Simulation summary

According to HSE06 with spin-orbit coupling where it matters, RhSbSe [#198] (carriers: electrons) has an electron effective mass of 1.62 m_e.
At the r2SCAN+rVV10 level, Ga2Te3 [Imm2] shows an electron effective mass of 0.26 m_e. In experiments on Ga2Te3 (α, cubic, F-43m), the electron mass is 0.39 m_e.
At the r2SCAN+rVV10 level, Cs2HgPdI6 [#139] shows an electron effective mass of 0.46 m_e.
According to DFT-r2SCAN, ordered Ga1.5Al0.5O3 [#146] has an electron effective mass of 0.30 m_e.